Compound	Symmetry	Case	Functional	Remark	Result
zinc-blende GaN	F-43m	Cr substituting for Ga, 6.25% Cr	r²SCAN	-	lattice parameter along the a axis 4.504 angstrom; ⟨dNN⟩ (dopant site, 4-fold coordination) 1.953 angstrom; volumetric strain based on volume per atom 0.382 %
Fe3Mg2P	R-3m, rhombohedral	substitutional Ru impurity at the Fe site, 1/12 substitution	r²SCAN	not the ground state	lattice parameter along the a axis 4.987 angstrom; c-axis length 11.36 angstrom; ⟨dNN⟩ (dopant site, 12-fold coordination) 2.666 angstrom; volumetric strain based on volume per atom 1.444 %
AlAs3In5P3	P1, triclinic	substitutional Sb impurity at the P site (site 3 of 3), 1/6 substitution	r²SCAN	-	lattice parameter along the a axis 4.222 angstrom; unit cell dimension b 6.930 angstrom; c-axis length 11.19 angstrom; ⟨dNN⟩ (dopant site, 4-fold coordination) 2.716 angstrom; volumetric strain based on volume per atom 2.828 %
ScAgSn2Se4	P2/m	-	r²SCAN	-	lattice parameter along the a axis 7.091 angstrom; unit cell dimension b 4.075 angstrom; c-axis length 7.189 angstrom
O5Ru2	C2/c, monoclinic	substitutional N impurity at the O site (site 3 of 3), 1/20 substitution	r²SCAN	-	lattice parameter along the a axis 12.20 angstrom; unit cell dimension b 4.680 angstrom; c-axis length 5.259 angstrom; ⟨dNN⟩ (dopant site, 3-fold coordination) 1.946 angstrom; volumetric strain based on volume per atom 0.053 %
ScAg4	I4/m	Pb substituting for Ag, 6.25% Pb	r²SCAN	-	lattice parameter along the a axis 6.650 angstrom; c-axis length 4.136 angstrom; ⟨dNN⟩ (dopant site, 12-fold coordination) 3.021 angstrom; volumetric strain based on volume per atom 3.104 %
CdO2Zn	R3m, rhombohedral	substitutional Cl impurity at the O site (next to 3 Cd and 1 Zn), 1/16 substitution	r²SCAN	-	lattice parameter along the a axis 3.378 angstrom; c-axis length 34.70 angstrom; ⟨dNN⟩ (dopant site, 4-fold coordination) 2.473 angstrom; volumetric strain based on volume per atom 2.858 %
BBa2Ir2Sn2	C2/m, monoclinic	substitutional Sb impurity at the Sn site, 1/8 substitution	r²SCAN	-	lattice parameter along the a axis 12.43 angstrom; unit cell dimension b 4.586 angstrom; c-axis length 8.154 angstrom; ⟨dNN⟩ (dopant site, 3-fold coordination) 2.641 angstrom; volumetric strain based on volume per atom 0.015 %
cubic NZr	-	substitutional vanadium impurity at the Zr site, dopant: V, 3.7%	r²SCAN	-	lattice parameter along the a axis 4.575 angstrom; ⟨dNN⟩ (dopant site, 6-fold coordination) 2.263 angstrom; volumetric strain based on volume per atom -0.873 %
Br2CaH2O2Pb	Cm, monoclinic	substitutional S impurity at the O site (3-fold site), 1/8 substitution	r²SCAN	-	lattice parameter along the a axis 11.88 angstrom; unit cell dimension b 3.949 angstrom; c-axis length 7.497 angstrom; mean distance between the dopant and the closest atom 1.336 angstrom; volumetric strain based on volume per atom 4.739 %
CuGa2Ti6	P-62m, hexagonal	-	r²SCAN	-	lattice parameter along the a axis 7.292 angstrom; c-axis length 3.140 angstrom; calculated density 5.629 g/cm3; mean distance to the closest neighbouring atom 2.622 angstrom; shortest interatomic distance 2.494 angstrom
K2TiSnO6	P4mm	As substituting for Sn, 1 in 4	r²SCAN	-	lattice parameter along the a axis 3.693 angstrom; c-axis length 11.28 angstrom; ⟨dNN⟩ (dopant site, 5-fold coordination) 1.770 angstrom; volumetric strain based on volume per atom -2.520 %
BeHg3S4	I-42m, tetragonal	substitutional Bi impurity at the Hg site (site 1 of 2), 1/24 substitution	r²SCAN	-	lattice parameter along the a axis 5.714 angstrom; c-axis length 11.09 angstrom; ⟨dNN⟩ (dopant site, 4-fold coordination) 2.766 angstrom; volumetric strain based on volume per atom 0.965 %
HfIrRh2	P4/mmm	Pt substituting for Rh, 1 in 16	r²SCAN	-	lattice parameter along the a axis 3.923 angstrom; c-axis length 3.939 angstrom; ⟨dNN⟩ (dopant site, 12-fold coordination) 2.790 angstrom; volumetric strain based on volume per atom 0.250 %
Mg2O4Si	Cmc21, orthorhombic	substitutional Zn impurity at the Mg site (4-fold site), 1/12 substitution	HSE	-	lattice parameter along the a axis 2.759 angstrom; unit cell dimension b 9.386 angstrom; c-axis length 9.377 angstrom; volumetric strain based on volume per atom 0.347 %
Hf2PSe2	R-3m, rhombohedral	substitutional Nb impurity at the Hf site, 1/14 substitution	r²SCAN+D3(BJ)	-	lattice parameter along the a axis 3.690 angstrom; c-axis length 27.57 angstrom; ⟨dNN⟩ (dopant site, 6-fold coordination) 2.613 angstrom; volumetric strain based on volume per atom -0.350 %
Cd4MgS8Zn3	P3m1, trigonal	substitutional As impurity at the S site (site 5 of 8), 1/24 substitution	r²SCAN	-	lattice parameter along the a axis 3.993 angstrom; c-axis length 26.57 angstrom; ⟨dNN⟩ (dopant site, 4-fold coordination) 2.523 angstrom; volumetric strain based on volume per atom 0.523 %
Cu7Ni5	C2/m, monoclinic	substitutional Ag impurity at the Ni site (next to 10 Cu and 2 Ni), 1/15 substitution	r²SCAN	-	lattice parameter along the a axis 10.64 angstrom; unit cell dimension b 3.556 angstrom; c-axis length 7.905 angstrom; ⟨dNN⟩ (dopant site, 12-fold coordination) 2.569 angstrom; volumetric strain based on volume per atom 1.792 %
A15 AlNb3	Pm-3n, cubic	substitutional Ga impurity at the Al site, dopant: Ga, 12.5%	r²SCAN	-	lattice parameter along the a axis 5.179 angstrom; volumetric strain based on volume per atom -0.307 %
AlCo2Si2	P-3m1, trigonal	substitutional Fe impurity at the Co site, 1/18 substitution	r²SCAN	-	lattice parameter along the a axis 3.894 angstrom; c-axis length 4.587 angstrom; ⟨dNN⟩ (dopant site, 11-fold coordination) 2.444 angstrom; volumetric strain based on volume per atom 0.085 %
AlCo4Ti3	Fmmm, orthorhombic	-	r²SCAN	-	lattice parameter along the a axis 5.898 angstrom; unit cell dimension b 5.909 angstrom; c-axis length 11.81 angstrom; calculated density 6.558 g/cm3; mean distance to the closest neighbouring atom 2.522 angstrom; Co–neighbour distance averaged over the 8 closest atoms 2.557 angstrom
Al5As5GaP	Pmm2, orthorhombic	-	r²SCAN	-	lattice parameter along the a axis 3.990 angstrom; unit cell dimension b 3.992 angstrom; c-axis length 16.91 angstrom
Al3As4In4P3	Cm, monoclinic	substitutional Hg impurity at the Al site (site 2 of 3), 1/9 substitution	r²SCAN	-	lattice parameter along the a axis 7.166 angstrom; unit cell dimension b 4.136 angstrom; c-axis length 23.77 angstrom; ⟨dNN⟩ (dopant site, 4-fold coordination) 2.604 angstrom; volumetric strain based on volume per atom 0.759 %
Mn2Fe3Co	P3m1	Ni substituting for Co, 1 in 6	GGA-PBEsol	-	lattice parameter along the a axis 3.943 angstrom; c-axis length 4.829 angstrom; ⟨dNN⟩ (dopant site, 8-fold coordination) 2.440 angstrom; volumetric strain based on volume per atom 0.319 %
AgCoY4	C2/c, monoclinic	-	GGA-PBEsol	-	lattice parameter along the a axis 8.397 angstrom; unit cell dimension b 12.09 angstrom; c-axis length 6.009 angstrom; calculated density 5.886 g/cm3; mean distance to the closest neighbouring atom 2.797 angstrom; lattice parameter β (conventional cell) 104.9 deg
AgCu5	P4/mmm	-	r²SCAN	-	lattice parameter along the a axis 2.675 angstrom; c-axis length 10.46 angstrom; calculated density 9.449 g/cm3; mean distance to the closest neighbouring atom 2.525 angstrom; Ag–neighbour distance averaged over the 12 closest atoms 2.713 angstrom
IrAl2	P31m	Zn substituting for Al (13-fold site), 1 in 36	r²SCAN	-	lattice parameter along the a axis 7.102 angstrom; c-axis length 2.970 angstrom; ⟨dNN⟩ (dopant site, 13-fold coordination) 2.795 angstrom; volumetric strain based on volume per atom -0.026 %
InGa2Sc3N6	Amm2	-	r²SCAN	-	lattice parameter along the a axis 4.567 angstrom; unit cell dimension b 3.593 angstrom; c-axis length 18.84 angstrom; calculated density 5.083 g/cm3; mean distance to the closest neighbouring atom 2.052 angstrom; Sc–neighbour distance averaged over the 5 closest atoms 2.165 angstrom
Al5Co4Si	P-1, triclinic	-	r²SCAN	-	lattice parameter along the a axis 3.965 angstrom; unit cell dimension b 5.465 angstrom; c-axis length 6.318 angstrom
Cu3SiTe4	I-42m, tetragonal	substitutional Co impurity at the Cu site (site 2 of 2), 1/12 substitution	r²SCAN	-	lattice parameter along the a axis 5.889 angstrom; c-axis length 11.86 angstrom; ⟨dNN⟩ (dopant site, 4-fold coordination) 2.556 angstrom; volumetric strain based on volume per atom 0.290 %
AlBi2In	I-42d, tetragonal	substitutional Ge impurity at the In site, 1/8 substitution	r²SCAN	-	lattice parameter along the a axis 6.568 angstrom; c-axis length 13.01 angstrom; ⟨dNN⟩ (dopant site, 4-fold coordination) 2.843 angstrom; volumetric strain based on volume per atom -0.407 %
Ge2SiSn	R3m, rhombohedral	substitutional Bi impurity at the Sn site (site 2 of 2), 1/8 substitution	GGA-PBEsol	-	lattice parameter along the a axis 4.137 angstrom; c-axis length 40.65 angstrom; ⟨dNN⟩ (dopant site, 4-fold coordination) 2.759 angstrom; volumetric strain based on volume per atom 1.038 %